compound & space group & system & theory & remark & result \\
\hline
aqueous cleavage of the Si-O bond of SiH2(OH)-OSiH3 (a cluster model of hydrogen silsesquioxane) by acid hydrolysis with H3O⁺ & - & 3 further explicit waters, etchant at 1 mol/L, associative path & r2SCAN-D4/SMD//B3LYP-D4 & this method missed its lab check; in ωB97M-V/SMD it lies below a neighboring minimum, so is no barrier from that side; probably too high, as the hydronium must stay beside the bond & G(TS1) − G(separated reactants) for Si–O bond formation with H transfer at 25 °C 74.5 kJ mol⁻¹; free-energy change from the separated reactants to the second transition state (Si–O bond scission accompanied by hydrogen transfer) at 25 °C 70.8 kJ mol⁻¹ \\
AlCl3 on GaN(0001), top Ga atoms three-quarters OH-terminated and one-quarter H2O-terminated & - & associative (non-dissociative) adsorption at 0.95 nm⁻² & HSE06-D3//r2SCAN+rVV10 & not checked against measurements; the slab has an unscreened polarization field; the surface is metastable, as it has a lower form; a bond of the surface opens & adsorption energy relative to ½ Al$_{2}$Cl$_{6}$ -2.34 eV \\
layer of atomic N on the Rh(111) surface & - & 5.3 N atoms/nm² & RPBE on rescaled rev-vdW-DF2 geometries & the same calculation in rev-vdW-DF2 missed its lab check on pure metals & mean adsorption energy per N atom (N taken from gaseous NH3 minus 3/2 H2, negative if exothermic) 0.80 eV \\
a-InGaZnO$_{4}$ cooled at a rate of 270 × 10¹² K/s & - & Zn atom (bonded to 5 O; to 4 O without the defect; 3.02 Å from the defect) at an O vacancy (charge +2; the missing O was bonded to 1 Ga and 2 Zn; nearest metals Ga at 2.0 Å, Ga at 3.0 Å, Zn at 3.0 Å, Zn at 3.0 Å and Ga at 3.1 Å) & LAK on r2SCAN geometries & such values missed their lab check; a learned potential made the glass; includes a lasting rearrangement of the glass & C_Q(⁶⁷Zn) 15.5 MHz \\
reaction of [Cu(H$_{2}$O)$_{6}$]²⁺ with NCS⁻ in water to give [Cu(NCS)(H$_{2}$O)$_{5}$]⁺ and H$_{2}$O & - & ligand, in any protonation state: thiocyanate & r2SCAN-D4/SMD//B3LYP-D4 with no outer waters & the same calculation in ωB97M-V/SMD missed its lab check; the method's mean absolute error on like measurements is 8.8 log units & decadic logarithm of the complexation constant at 25 °C 9.1 \\
nickel monoaluminide & Pm-3m & freestanding 0.86-nm-diameter nanowire oriented along the [110] direction, 20 atoms per repeat, as Al10Ni10 & r²SCAN & - & N$_{broken}$/N$_{bulk}$ for bonds no longer than 2.97 Å in the ideal cut 30 %; fraction of atoms with CN < CN_bulk in the ideal bulk-truncated structure 80 % \\
(101) face of α-cristobalite (SiO$_{2}$) bearing 4.9 chlorine atoms per square nanometer & - & reaction Cl* + aniline → NHPh* + HCl, 1.63 nm² cell, gas at 10 Pa & transition-state theory on HSE06-D3(BJ)//r2SCAN+rVV10 & r2SCAN+rVV10 missed its lab check on sticking probabilities & Arrhenius activation energy at 250 °C, relative to the adsorbed state 1.10 eV; base-10 logarithm of the unimolecular rate constant from the adsorbed state in s⁻¹ at 250 °C 0.3; log10 of the rate constant of the reverse reaction in s⁻¹ at 250 °C 2.0; log10 of the reactive sticking coefficient at 250 °C -12.5 \\
gas-phase ion-pair formation e⁻ + CF3CH=CHCF3 → CF3CHCH⁻ + CF3⁺ + e⁻ & - & parent molecule: (E)-1,1,1,4,4,4-hexafluoro-2-butene & PBE0-D3(BJ)//ωB97X-D3(BJ) & not checked against measurements & thermodynamic threshold energy at 0 K 12.11 eV \\
cluster of 4 Au atoms on Cu(111) & - & lowest form found, unreacted with the surface & RPBE & the same calculation in r2SCAN+rVV10 missed its lab check; a larger cell may hold a lower, longer shape & E$_{b}$/n relative to isolated adatoms (positive = attractive) 0.01 eV; energy to remove one atom from the cluster as an isolated adatom -0.06 eV; energy per atom relative to the bulk metal 0.00 eV; average binding energy per atom of the supported cluster, free-atom reference (positive = bound) 2.46 eV; fragmentation energy, N → 2 + 2 atoms, both fragments adsorbed 0.13 eV \\
SiH2F2 adsorbed on Mo(110) & - & - & rev-vdW-DF2 & this method missed its lab check on binding energies; some starts fell apart, so it may be short-lived & adsorption Gibbs free energy ΔG$_{ads}$(T, p) at T = 200 °C and p = 10 Pa, harmonic approximation -0.88 eV; adsorption Gibbs free energy ΔG$_{ads}$(T, p) at T = 300 °C and p = 10 Pa, harmonic approximation -0.63 eV; adsorption Gibbs free energy ΔG$_{ads}$(T, p) at T = 400 °C and p = 10 Pa, harmonic approximation -0.37 eV \\
amorphous indium gallium zinc oxide with an atomic ratio of In:Ga:Zn = 5:1:3 & - & O atom (bonded to 3 In and 1 Zn; 2.58 Å from the defect) at interstitial H (charge -1; as a hydroxyl; nearest metals Zn at 2.4 Å, Zn at 2.5 Å, In at 2.5 Å, In at 2.9 Å and In at 3.3 Å) & LAK on r2SCAN geometries & such values missed their lab check; a learned potential made the glass; it may ionize in a larger cell; metals trap two of the electrons, and in HSE06 such forms are almost never as stable as charge +1; includes a lasting rearrangement of the glass & electric quadrupole coupling constant C_Q of the O-17 nucleus -1.53 MHz \\
an isolated pair of neutral C and Ru atoms & - & lowest electronic state found, relative to the separate atoms & scalar-relativistic CCSD(T) & not checked against measurements & two-body interaction energy at 0.45 Å separation 737.0 eV; two-body interaction energy at 0.5 Å separation 545.8 eV; two-body interaction energy at 0.6 Å separation 310.6 eV; two-body interaction energy at 0.7 Å separation 176.6 eV; two-body interaction energy at 0.8 Å separation 96.78 eV; two-body interaction energy at 0.9 Å separation 51.11 eV \\
unsupported (110) nanosheet comprising 6 cationic layers of t-Hf$_{0.5}$Zr$_{0.5}$O$_{2}$ (P42/nmc) & - & indexed on a 3.6 × 3.6 × 5.2 Å cell, Hf and Zr in alternate planes, with 2 HCl taken up on each face per 26 Å² cell & one-shot HSE06 on r2SCAN+rVV10 orbitals and geometries & not checked against measurements; it may have no barrier to the lower form; sensitive to the arrangement of H; only metastable & ionisation energy minus that of the adsorbate-free film (taken from the bulk valence band edge, mean of both sides) 0.72 eV \\
single Ti atom on freestanding monolayer h-BN with a tetravacancy (one N and its three nearest neighbours missing) & - & - & HSE06+rVV10 on r2SCAN+rVV10 geometries & the same calculation in r2SCAN+rVV10 missed its lab check & E$_{bind}$ at the most favourable binding site, free-atom reference, positive when bound 11.31 eV; lowest-energy-site energy with respect to an adatom on the pristine monolayer -10.61 eV \\
gas-phase dissociative electron attachment e⁻ + SiH(OMe)3 → SiH(OMe)2 + OCH3⁻ & - & - & ωB97M-V//ωB97X-D3(BJ) & not checked against measurements & thermodynamic threshold energy at 0 K 3.75 eV \\
β-silicon nitride & - & C-Hf pair (C$_{Si}$–Hf$_{Si}$), charge -1, C1 but nearly Cs symmetry, atom: the defect's C, with 3 N as neighbours & r²SCAN & - & largest wavenumber from the one-atom partial Hessian (rest of the lattice frozen) 1040 1/cm; ν̃_E (intermediate-stiffness axis, all other atoms fixed) 852 1/cm; single-atom vibrational frequency in the softest direction with all other atoms frozen 433 1/cm \\
bare W(110) surface & - & reaction Hhfac → C5HF6O2* + H* (by C-H scission; Hhfac = hexafluoroacetylacetone (enol)), 1.13 nm² cell & r2SCAN+rVV10 & this method missed its lab check on barriers & surface reaction barrier starting from the adsorbed state 1.19 eV; ΔE‡ relative to the separated reactants -2.57 eV \\
gaseous ZrI2 & - & - & PBE0-D3(BJ) & a ground state's spin is unsure & permanent electric dipole moment 1.21 D; HOMO level -5.84 eV; calculated HOMO-LUMO energy gap 2.91 eV; ZPE 2.6 kJ mol⁻¹; entropy at 298 K and standard pressure 346 J/(mol K); harmonic frequency of the strongest IR band 259 1/cm \\
superlattice of alternating rutile TiO$_{2}$ and HfO$_{2}$ layers in the (001) orientation & - & 1 and 3 cation planes in turn, stress-free, space group Cmmm, the ideal rutile cell's axes a ≤ b & PBEsol on r2SCAN+rVV10 geometries & not checked against measurements & average oxygen Born charge along a -2.81 e; average Born effective charge of O along the b axis -2.81 e; mean oxygen Born dynamical charge along c -3.27 e \\
gaseous CoF4⁻ & - & quintet, anion of: cobalt tetrafluoride & ωB97X-D3(BJ) & - & Co Hirshfeld charge 0.48 e; Hirshfeld atomic charge of each F -0.37 e; spin population (Hirshfeld) of the cobalt atom 3.22; Hirshfeld N$_{α}$ − N$_{β}$ for each F atom 0.20 \\
bare AlN(10-10) surface & - & N atom (in C6H18HfN3; bonded to 2 C and Hf) of the adsorbed product of the step Hf(NMe2)4 → Hf(NMe2)3* + NMe2*, coverage 1.08 per nm² & r2SCAN ΔSCF on r2SCAN+rVV10 geometries & its lab check passed, but had no case like this; the product may have lower forms & N 1s binding energy (referenced to the vacuum level of the adsorbate-free surface, calibrated to one measured line) 402.97 eV; ΔBE(N 1s) vs. the substrate peak 1.86 eV; initial-state contribution to the substrate-referenced nitrogen 1s binding-energy shift 1.45 eV; core-hole screening contribution to the N 1s BE shift relative to the substrate signal 0.41 eV \\
2H-WS2 & P63/mmc & F on S's site, with the pure elements as reservoirs & HSE & not checked against measurements & ΔH$_{f}$ (E$_{F}$ = E$_{VBM}$ + E$_{g}$/2) 0.06 eV; most stable charge state with the Fermi level at midgap 0.00 e; formation energy (charge +1, Fermi level at VBM) -0.55 eV; formation energy (charge 0, Fermi level at VBM) 0.06 eV; formation energy (charge -1, Fermi level at VBM) 1.41 eV \\
SiO2 on Si(110) & - & O atom (bonded to 2 Si at 1.64 to 1.66 Å with an angle of 130°; 2.5 Å from the defect's centre; 0.9 Å into the amorphous SiO2 from the interface) at interstitial H (charge +1; 1.2 Å into the Si from the interface) in a stack & r2SCAN ΔSCF on HSE06 geometries & atoms' shifts narrowly missed their lab check; one small model of the interface; includes a wider rearrangement of the stack & defect-induced shift in the O 1s binding energy of the same atom 0.94 eV \\
amorphous TiO$_{2}$ with 4.1 OH/nm² & - & reaction C5H13O2Si* + H2 → C5H14O2Si + H* at a full inhibitor layer of trimethoxy(propyl)silane (bound by Si(nPr)(OMe)3 + H* → SiC5H13O2* + CH4O; 2.0 per nm²), 1.46 nm² cell, gas at 10 Pa & transition-state theory on r2SCAN+rVV10 & this method missed its lab check on layers' densities and losses; one patch of a glass that a learned potential made & log10 of the first-order pre-exponential factor for reaction of the adsorbed species in s⁻¹ at 250 °C 11.8; base-10 logarithm of the unimolecular rate constant from the adsorbed state in s⁻¹ at 250 °C -9.8 \\
thermally activated ALD of CoSi on cobalt/silicon-terminated CoSi(100) from the diazadiene complex [Co(iPr-dad)2], followed by SiCl$_{4}$ and finally H$_{2}$ & - & doses: 10 Pa for 2 s then 100 Pa for 10 s then 100 Pa for 10 s, with 5 s purges, iPr-dad: 1,4-diisopropyl-1,4-diazabutadiene & a mean-field microkinetic model on optB88-vdW//rev-vdW-DF2 (worse than guessing on published processes) & this model missed its lab check; growth from the precursor alone may be false; the model has no sink for the precursor's carbon, so any that stays limits growth & minimum ALD-window substrate temperature (50–400 °C scanned) 225 °C \\
bare α-Al2O3(0001) & - & ordered monolayer of the thiol C11H24OS (R-SH → RS* + H*, R = 11-hydroxyundecyl, H* on a surface anion), 3.41 molecules per nm², 2 per cell & optB88-vdW on rev-vdW-DF2 geometries & not checked against measurements & monolayer formation energy per molecule from the uncoated substrate and the vapor (negative values favorable) -2.80 eV \\
benzotriazole adsorbed on Ir(111), with a quarter layer of O in fcc hollows (2×2) & - & coverage 0.98 per nm², intact & rev-vdW-DF2 & not checked against measurements & adsorption energy E$_{ads}$ (negative = exothermic) -1.65 eV \\
a free-standing (101) film of 8 cation layers cut from polar orthorhombic (Pca21) ZrO2 & - & polar axis c, with 1 H2O taken up on each face per 37 Å² cell & r2SCAN+rVV10 & the same calculation in HSE06 missed its lab check; it may have no barrier to the lower form; sensitive to the arrangement of H; only metastable; the k-mesh can miss a band edge & IP (bulk VBM, P⁺ surface) 6.07 eV; bulk-referenced IP on the negative side of the polarization 8.09 eV \\
the gas-phase dissociative electron attachment e⁻ + PbF2 → PbF⁻ + F & - & - & r2SCAN-D4//ωB97X-D3(BJ) & not checked against measurements & thermodynamic threshold energy at 0 K 3.42 eV \\
(001)-oriented SrMoO$_{3}$/P4mm-BaTiO$_{3}$/SrMoO$_{3}$ heterostructure with MoO$_{2}$-terminated electrodes under short-circuit boundary conditions & - & 17 cation planes thick, ending in BaO, cubic perovskite SrMoO3 strained to fit the film, abrupt single-domain model, at the interface that the polarization points away from & r2SCAN+rVV10 & not checked against measurements & height of the first electrode layer above the film's outermost cations 2.15 Å; corrugation of the electrode plane nearest the film 0.06 Å; net charge of the nearer electrode half by Bader partitioning, normalised to interface area -0.26 e/nm²; avg. Bader charge, outermost film O -1.24 e; maximum protrusion of film oxygen beyond the film's outermost cations 0.11 Å \\
aqueous reaction of HF with B(OH)F-OSi(OH)$_{3}$ (a model cluster for borosilicate glass) that breaks the B–O bond & - & 3 further explicit waters, etchant at 1 mol/L, associative path & ωB97M-V/SMD//B3LYP-D4 & this method missed its lab check; in ωB97M-V/SMD it lies below a neighboring minimum, so is no barrier from that side & Gibbs free energy change from the isolated reactants to the second transition state (hydrogen transfer) at 25 °C 5.8 kJ mol⁻¹ \\
Mo substituting for Al at the (101)[010] symmetric tilt grain boundary in θ-CuAl2 & - & 1.08 solute atoms per nm² & r2SCAN + Landauer transport & this method missed its lab check on pure metals' clean boundaries; a lower structure of the clean boundary exists; may not be converged & Δγ$_{GB}$ (specific resistance change from the clean GB) 0.193 fΩ m²; resistance-area product 0.862 fΩ m²; ⟨R⟩, average electron reflection probability 45.7 %; Landauer–Büttiker conductance per unit area 0.5304 ×10¹⁵ S/m² \\